DFT results

* Al6RuSi2 (P31m, trigonal): PBEsol+DMFT largest paramagnetic-state d-shell local moment at long times 0.011 Bohr magnetons, instantaneous d-shell moment (maximum over sites) 1.329 Bohr magnetons
* NbMo2TiS8 (Imm2, orthorhombic): PBEsol+DMFT largest paramagnetic-state d-shell local moment at long times 0.264 Bohr magnetons, instantaneous d-shell moment (maximum over sites) 1.739 Bohr magnetons
* vanadium monosulfide (P-6m2, hexagonal), neutral vanadium vacancy defect (Va_V), supercell of 36 atoms: PBEsol+DMFT largest paramagnetic-state d-shell local moment at long times 0.343 Bohr magnetons, instantaneous d-shell moment (maximum over sites) 1.919 Bohr magnetons
* Ir3Co (Imm2): PBEsol+DMFT largest paramagnetic-state d-shell local moment at long times 0.803 Bohr magnetons, instantaneous d-shell moment (maximum over sites) 1.664 Bohr magnetons, quasiparticle mass enhancement factor m*/mb 1.586
* Pt3VS8 (P-3m1, trigonal): PBEsol+DMFT largest paramagnetic-state d-shell local moment at long times 1.075 Bohr magnetons, instantaneous d-shell moment (maximum over sites) 1.986 Bohr magnetons
* WRh3 (P63/mmc), Mg substituting for W, 1 in 6: PBEsol+DMFT largest paramagnetic-state d-shell local moment at long times 0.085 Bohr magnetons, instantaneous d-shell moment (maximum over sites) 1.279 Bohr magnetons
* Al4Pt2Co (R-3m, rhombohedral), (0001) surface, 13.5 Å slab: PBEsol+DMFT largest paramagnetic-state d-shell local moment at long times 0.074 Bohr magnetons, instantaneous d-shell moment (maximum over sites) 1.353 Bohr magnetons, quasiparticle mass enhancement factor m*/mb 1.143
* Al7Co2Fe2 (C2/m, monoclinic): PBEsol+DMFT largest paramagnetic-state d-shell local moment at long times 0.563 Bohr magnetons, instantaneous d-shell moment (maximum over sites) 1.742 Bohr magnetons